First-principles data

DFT-r2SCAN predicts that ScCu3 (space group I4/mmm) has a shear modulus μ of 43 GPa and a Young's modulus of 114 GPa.
r²SCANh predicts that AgAlSnS4 (space group #95) has a calculated smallest direct gap of 1.91 eV, a calculated band gap with SOC of 1.89 eV, a calculated density of 4.41 g cm⁻³ and a formation energy with respect to competing phases of 20 meV/atom.
DFT-r2SCAN gives Gd7Sc8OsO16 (space group #160) a bulk modulus B0 of 120 GPa.
DFT-r2SCAN gives a neutral N vacancy in Sr2Fe2Ge2N (space group C2/m) a vacancy-induced change in total magnetic moment of 0.00 μB.
DFT-r2SCAN gives interstitial C in MnNi15Zn4 (space group P4/mmm) an E_bind (single C interstitial) of 0.25 eV, an excess volume of the cell with one added C atom over the pristine cell of 6.6 Å^3 and a net spin moment change of the simulation cell after inserting one carbon atom of -2.53 μB.
DFT-r2SCAN predicts that SrPd5Sn3 (space group #63) has a calculated band gap Eg of 0.00 eV.
DFT-HSE06 predicts that InPO4·H2O (space group #2) has a calculated smallest direct gap of 5.67 eV, a calculated band gap with SOC of 5.53 eV, a calculated density of 4.01 g cm⁻³ and a formation energy with respect to competing phases of 2 meV/atom. When it is measured, the density is 4.088 g/cm³ (triclinic, calculated from X-ray cell).
r²SCAN+U gives Y3VO6 (space group #206) (remark: the magnetic order is undecided) a largest site-resolved magnetic moment of 1.62 μB, a net magnetization of 0.17 T and an E(lowest non-FM order) − E(FM) of 0.0 meV per magnetic atom.
HSE06 with spin-orbit coupling where it matters, at 300 K gives Ga2GeTe4 (space group #82) a m*_DOS,h (HSE06) of 1.76 m₀.
r²SCAN+rVV10 predicts that Ba2WO5(100) (space group #62) has a surface energy per unit area of 0.80 J/m^2.
r²SCAN+rVV10 gives Y5S7 (space group #12) a total magnetic moment per atom of 0.00 μB per atom.
DFT-r2SCAN gives Al3Hf16N12Br (space group #194) (non-spin-polarized) an atomic volume of 13.7 Å³/atom.